r²SCAN gives Fe₅GePt₄ (P4/m) a site magnetic moment (max.) of 3.19 μ_B, a saturation magnetization of 1.38 T, an absolute spin polarisation at the Fermi level of 37 % and a magnetic energy difference ΔE = E_other − EFM (lowest-energy other order) of 74 meV per magnetic atom.